DFT results

1. AgCuF3 (001) surface [Pnma], 5.5 Å film: DFT (r2SCAN) (remark: doubtful) electron affinity 5.88 eV
2. Ca2CdI6 [P-31m], two-dimensional structure, 4 layers: HSE06+D3 (remark: doubtful: the cell may not be fully relaxed) calculated smallest direct gap 3.634 eV
3. Ba2PbF6 (001) surface [Immm], 19.2 Å film: DFT (PBEsol) calculated smallest direct gap 5.035 eV
4. La4Pd2Sn5 [C2/m], (110) surface, 4.3 Å film: r2SCAN+SOC work function 3.58 eV